Within Meep, on r2SCAN, Nb₈Re₂O₇ [P4/mmm] is found to have a contrast of the reticle's dense line/space pattern of 93.7 % and a best focus (BF) difference between two pitches on the photomask of 8.1 nm.
Within Meep, on r2SCAN, Hf₂IrAl₃ [R3̄m] is found to have a contrast of the reticle's dense line/space pattern of 95.5 % and a best focus (BF) difference between two pitches on the photomask of 6.3 nm.
Hf₃Bi [Pm3̄n] was studied in Meep, on r2SCAN, where its contrast of the reticle's dense line/space pattern equals 93.8 % and its best focus (BF) difference between two pitches on the photomask equals 7.7 nm.
Within Meep, on r2SCAN, BeTa4Se4S4 [F-43m] is found to have a contrast of the reticle's dense line/space pattern of 96.3 % and a best focus (BF) difference between two pitches on the photomask of 5.4 nm.
Within Meep, on r2SCAN, HfZrO₂ [P321] is found to have a contrast of the reticle's dense line/space pattern of 99.8 % and a best focus (BF) difference between two pitches on the photomask of 6.4 nm.
Within Meep, on r2SCAN with the gap of HSE06, RuBe₃ [P2₁/c] is found to have a contrast of the reticle's dense line/space pattern of 93.8 % and a best focus (BF) difference between two pitches on the photomask of 6.7 nm.
ReRu₂Al₃Ge₂ [P4̄n2] was studied in Meep, on r2SCAN, where its contrast of the reticle's dense line/space pattern equals 93.5 % and its best focus (BF) difference between two pitches on the photomask equals 5.3 nm.